Compound	Symmetry	System	Method	Remark	Result
tetragonal lanthanum orthovanadate	I41/a, No. 88	(001) surface, 5.9 Å film	WC	-	IP 6.63 eV
orthorhombic ScSCl	Pmmn, No. 59	Sn(Sc), 1 in 8	DD-RSH-CAM	doubtful: the run may have ended in a false, metastable or unconverged electronic or spin state	calculated maximum gap around the Fermi energy 1.446 eV; calculated E_gap (HOMO-LUMO) 0.000 eV; total magnetic moment per cell 0.500 μ_B; largest local spin magnetic moment μ_spin 0.164 μ_B
rhombohedral intermetallic CoPdNi2	R3m, No. 160	(11-20) surface, 7.7 Å film	HSE06	-	calculated VBM–CBM gap 0.00 eV
cubic intermetallic Cr12CoRu3	Fm-3, No. 202	-	SevenNet-0 (machine-learned potential)	-	formation energy per atom -0.07 eV per atom
cubic PoSe3	Im-3m, No. 229	-	PBEsol	-	atomic volume 25.2 A^3/atom
monoclinic tin rhenium sulfide (SnReS4)	Cm, No. 8	-	vdW-DF3-opt2	-	N(E) within ~0.4 eV of EF 0.337 states/eV per atom
trigonal magnesium yttrium aluminum germanide (MgYAlGe2)	P3m1, No. 156	-	r2SCAN+SOC	-	N(E) within ~0.2 eV of EF 0.127 states/eV per atom
rhombohedral HgGaSbTe	R3m, No. 160	-	PBEsol	-	isotropic shear modulus μ (Hill approximation) 20.94 GPa; polycrystalline Young's modulus (Hill) 54.52 GPa; elastic stiffness c11 73.82 GPa; elastic stiffness c12 29.53 GPa; elastic stiffness c13 29.09 GPa; elastic stiffness c33 91.59 GPa
monoclinic titanium copper oxide (TiCu3O4)	Cm, No. 8	(010) surface, 4.4 Å film	HSE06	-	N(E) within ~0.2 eV of EF 0.268 states/eV per atom
orthorhombic calcium tin sulfide (Ca2SnS4)	Pbam, No. 55	(100) surface, 7.0 Å film	HSE06	-	IP 5.96 eV
MnAu5In	P4/mmm	-	TASK	-	N(E) within ~0.4 eV of EF 0.309 states/eV per atom; degree of spin polarisation around EF -13.55 %; largest local spin magnetic moment μ_spin 4.434 μ_B
orthorhombic indium orthotantalate	Cmmm, No. 65	V(Ta)[0], 24-atom cell, from the pure elements	PBEsol	-	formation energy E_f 17.46 eV
orthorhombic potassium indium sulfide (KInS)	Cmcm, No. 63	(001) surface, 9.0 Å film	PET-OMAD-S (machine-learned potential)	-	specific surface energy 0.24 J m-2
orthorhombic intermetallic SrMgAgAl2	Imm2, No. 44	(010) surface, 6.8 Å film	r2SCAN	-	N(E) within ~0.2 eV of EF 0.643 states/eV per atom
orthorhombic palladium zinc arsenide (Pd14ZnAs)	Amm2, No. 38	-	HSE06	-	N(E) within ~0.4 eV of EF 0.692 states/eV per atom
monoclinic vanadyl molybdate	Cm, No. 8	(010) surface, 7.4 Å film	PBEsol	-	IP 5.27 eV
Sc4RhPd2Au	R-3m	-	PBEsol	-	N(E) within ~0.2 eV of EF 0.654 states/eV per atom; isotropic shear modulus μ (Hill approximation) 41.86 GPa; polycrystalline Young's modulus (Hill) 113.2 GPa; elastic stiffness c11 186.6 GPa; elastic stiffness c12 103.9 GPa; elastic stiffness c13 93.98 GPa
orthorhombic cadmium zinc sulfide (CdZn2S3)	Imm2, No. 44	V(Zn)[0], 30-atom cell	r2SCAN	-	average nearest-neighbor outward relaxation at the defect site -0.021 Å; largest displacement of a host atom 0.084 Å
CaFePN	P4/nmm	-	r2SCAN	-	calculated VBM–CBM gap 0.00 eV
cubic intermetallic MgHfFe4	F-43m, No. 216	Fe(Hf)[0], 24-atom cell	PBEsol+DMFT	-	largest lasting magnetic moment of any d shell in the paramagnetic regime 2.319 μ_B; largest instantaneous d-shell magnetic moment 2.638 μ_B
tetragonal intermetallic ZrPt2Ag	I4/mmm, No. 139	Cu(Pt), 1 in 16	r2SCAN+SOC	-	N(E) within ~0.4 eV of EF 0.365 states/eV per atom
orthorhombic intermetallic MnPd3PtZn3	Pmmm, No. 47	-	r2SCAN	-	density ρ 11.17 g cm⁻³; average distance from each atom to its closest neighbor 2.651 Å; unit-cell edge length a 3.428 Å; b 4.079 Å; c 8.138 Å; mean interatomic distance between palladium and its 12 nearest neighbouring atoms 2.733 Å
ZrTaSi	P4/nmm	neutral Zr vacancy, 24-atom cell	HSE03+SOC	-	N(E) within ~0.4 eV of EF 0.488 states/eV per atom
trigonal potassium sodium rhodium hydride (K2NaRhH6)	P-3m1, No. 164	Ca(K), 1 in 12	PBEsol	doubtful	total magnetic moment per cell 0.332 μ_B; largest local spin magnetic moment μ_spin 0.022 μ_B
ZrS2I2	P-1	sheet, 3 layers	r2SCAN+D3(BJ)	-	CBM depth below vacuum 4.61 eV
tetragonal Sc4GeSe3	I4/mmm, No. 139	V(Se)[0] (site 2 of 2), 32-atom cell	r2SCAN+D3(BJ)	-	N(E) within ~0.4 eV of EF 0.423 states/eV per atom
monoclinic MnGeS4	C2/m, No. 12	-	rVV10	-	formation energy per atom -0.51 eV per atom
trigonal hafnium zirconium niobium sulfide (HfZrNbS6)	P312, No. 149	two-dimensional structure, 1 layer	HSE06+D3(BJ)	-	calculated VBM–CBM gap 0.00 eV
hexagonal manganese iron germanide (MnFe6Ge6)	P6/mmm, No. 191	(10-11) surface, 11.3 Å film	PBEsol	-	specific surface energy 1.67 J m-2
monoclinic intermetallic NbPt4Pd2	C2/m, No. 12	(100) surface, 8.7 Å film	r2SCAN+SOC	-	specific surface energy 2.06 J m-2
tetragonal intermetallic TaMo	I4/mmm, No. 139	Zr(Ta) (8-fold site), 1 in 16	PET-OMAD-S (machine-learned potential)	-	substitution energy E_sub 0.47 eV
Cd2ZnSe3	-	(110) film, about 8 Å thick ({21-30} on the underlying hexagonal axes), with S for the outermost Se	vdW-DF2	-	CBM depth below vacuum 4.61 eV